OsRhPtNi in Pmmm by r²SCAN => density of states within about 0.2 eV of the Fermi level 1.360 states/eV per atom, mean Fermi velocity 3.346 10⁵ m/s